{"formula": "double perovskite NaLa2TaO6", "case": "-1.6% equibiaxial strain in (010)", "xc": "CHGNet 0.3.0 (machine-learned potential)", "total energy per atom referenced to zero strain [meV atom⁻¹]": 2.920, "average in-plane stress (σxx + σyy)/2 (tensile > 0) [GPa]": -2.167}